| compound | space group | system | theory | remark | result |
|---|---|---|---|---|---|
| TlHgInCl₆ | #149 | neutral native Cl interstitial, 27-atom cell | DFT-r2SCAN | - | M_tot per cell 1 Bohr magnetons; maximum local spin moment 0.528 Bohr magnetons |
| Ni₂AgCu₅ (110) | #25 | 6.2 Å film | GAM | - | vacuum work function 4.56 eV |
| TaRu₂Ge | - | (100) slab, about 8 Å thick (on the ordered crystal's own axes) | optB88-vdW | - | DOS within ~0.2 eV of EF 0.865 states/eV per atom |
| ordered Ga₀.₂₅Al₀.₇₅As | #121 | - | DFT-r2SCAN | - | unit cell dimension a 5.674 Å; length of lattice vector c 11.35 Å |
| Ba2Ag3ZnAl4 | P-4m2 | neutral Zn-on-Al antisite (site 3 of 3), 30-atom cell, from the pure elements | DFT-r2SCAN | - | formation energy E_f -0.11 eV |
| MnIrCoGe | F-43m | - | GAM | - | DOS within ~0.4 eV of EF 0.326 states/eV per atom; spin polarization near the Fermi level 50.45 %; maximum local spin moment 3.543 Bohr magnetons |
| BaCoSi2 | - | (100) film, about 10 Å thick (on the ordered crystal's own axes), with Sr for the outermost Ba | HISS | - | computed band-gap energy 0.00 eV |
| Cu4Al4S4TeSe3 | Pm | - | PET-MAD-S 1.6 (machine-learned potential) | - | transverse sound velocity vt of the polycrystalline aggregate 2.540 km s⁻¹; Debye temperature ΘD from the average sound velocity 309.1 K |
| In5PAs2Sb2 | Imm2 | (100) surface, 8.8 Å film | DFT-r2SCAN | - | ionization potential (IP) 5.04 eV |
| Zr₂IrP | #2 | - | DFT-r2SCAN | - | DOS within ~0.4 eV of EF 0.633 states/eV per atom |
| SrFeO₆I (11-20) | #149 | 7.8 Å film | HISS | not the ground state | electron affinity χ 5.79 eV |
| CdZn2O3 | Cmc21 | - | DFT-PBEsol | doubtful: the gap is so narrow that the bands may be inverted | conduction-band effective mass 0.06 m0 |
| GaAl₃AsP₂Bi | #8 | - | GFN1-xTB (tight binding) | - | transverse sound velocity vt of the polycrystalline aggregate 2.392 km s⁻¹; Debye temperature ΘD from the average sound velocity 272.1 K |
| Pb3Sn2Se5 | - | (010) film, about 9 Å thick ({100} on the underlying cubic axes), with Ge for the outermost Sn | DFT-r2SCAN | - | computed minimum direct energy gap 0.736 eV |
| MoSiC₂ | #160 | neutral native Si interstitial, 28-atom cell, from the pure elements | DFT (LDA) | doubtful: it includes the strain energy of another functional's geometry | formation energy E_f 0.30 eV |
| VTaO₄ | #14 | - | DFT-PBEsol | - | DOS within ~0.4 eV of EF 0.374 states/eV per atom; spin polarization near the Fermi level 92.57 %; Voigt–Reuss–Hill shear modulus 106.3 GPa; VRH Young's modulus 276.9 GPa; maximum local spin moment 1.511 Bohr magnetons; Poisson's ratio from the Hill-averaged bulk and shear moduli 0.302 |